RuSrTeO<sub>6</sub> in P312, no. 149, N-for-O substitution, 1 in 18 by N12 -> M<sub>tot</sub> per cell 5 μB, maximum site-projected spin moment 1.454 μB
WSi in P4/nmm, (001) surface, 11.2 Å film by DFT-HSE06 (remark: doubtful: it includes the strain energy of another functional's geometry) -> surface formation energy 4.63 J m-2
MoPd12 in Im-3, (001) surface, 3.7 Å film by DFT-r2SCAN -> near-Fermi-level density of states (DOS, window half-width ≈ 0.2 eV) 1.350 states/eV per atom
Cu<sub>3</sub>Au<sub>8</sub> in C2/m, no. 12, neutral Cu vacancy (next to 12 Au), 33-atom cell by vdW-DF3-opt1 -> near-Fermi-level density of states (DOS, window half-width ≈ 0.4 eV) 0.297 states/eV per atom
Rh5Zn4Si in P4/mmm, (110) surface, 8.3 Å film by DFT-r2SCAN -> work function Φ 4.80 eV
Hf2CBi in P63/mmc, (11-20) surface, 6.8 Å film by DFT-HSE06 -> calculated electronic band gap 0.00 eV
Tl4InI5 in Immm, (010) surface, 10.3 Å film by DFT-PBEsol -> ionization potential 4.96 eV
MoWTa in I4mm, no. 107, (100) surface, 12.7 Å film by HISS+SOC (remark: doubtful: it includes the strain energy of another functional's geometry) -> surface formation energy 4.18 J m-2